Computed values

r²SCAN predicts that Na in Au has a SFE slope dγ_SF/dc of -0.760 mJ/m² per at.%, a SF energy of the undoped metal of 32.428 mJ/m² and a lattice volume expansion per solute atom of 1.019 Å3.

r²SCAN predicts that the Pb impurity in Ag has a SFE slope dγ_SF/dc of -1.489 mJ/m² per at.%, a SF energy of the undoped metal of 18.212 mJ/m² and a lattice volume expansion per solute atom of 10.377 Å3.

r²SCAN gives the Ta impurity in Ru a SFE slope dγ_SF/dc of -15.138 mJ/m² per at.%, a SF energy of the undoped metal of 702.062 mJ/m² and a lattice volume expansion per solute atom of 4.084 Å3.

r²SCAN gives Ge in Ru a SFE slope dγ_SF/dc of -37.268 mJ/m² per at.%, a SF energy of the undoped metal of 702.062 mJ/m² and a lattice volume expansion per solute atom of 0.906 Å3.

r²SCAN gives the Ti impurity in Ru a SFE slope dγ_SF/dc of -21.322 mJ/m² per at.%, a SF energy of the undoped metal of 702.062 mJ/m² and a lattice volume expansion per solute atom of 1.793 Å3.

r²SCAN gives the Hf impurity in Cu a SFE slope dγ_SF/dc of -1.235 mJ/m² per at.%, a SF energy of the undoped metal of 51.074 mJ/m² and a lattice volume expansion per solute atom of 10.767 Å3.

r²SCAN predicts that the Cl impurity in Ru has a SFE slope dγ_SF/dc of -52.967 mJ/m² per at.%, a SF energy of the undoped metal of 702.062 mJ/m² and a lattice volume expansion per solute atom of 3.781 Å3.

r²SCAN predicts that the P impurity in Cu has a SFE slope dγ_SF/dc of -7.388 mJ/m² per at.%, a SF energy of the undoped metal of 51.074 mJ/m² and a lattice volume expansion per solute atom of 1.298 Å3.

r²SCAN predicts that the Ta impurity in Ag has a SFE slope dγ_SF/dc of 0.655 mJ/m² per at.%, a SF energy of the undoped metal of 18.212 mJ/m² and a lattice volume expansion per solute atom of 0.152 Å3.

r²SCAN predicts that the V impurity in Cu has a SFE slope dγ_SF/dc of 0.309 mJ/m² per at.%, a SF energy of the undoped metal of 51.074 mJ/m² and a lattice volume expansion per solute atom of 3.911 Å3.

r²SCAN gives the Bi impurity in Ag a SFE slope dγ_SF/dc of -2.891 mJ/m² per at.%, a SF energy of the undoped metal of 18.212 mJ/m² and a lattice volume expansion per solute atom of 12.778 Å3.

r²SCAN gives the Sb impurity in Cu a SFE slope dγ_SF/dc of -8.067 mJ/m² per at.%, a SF energy of the undoped metal of 51.074 mJ/m² and a lattice volume expansion per solute atom of 11.550 Å3.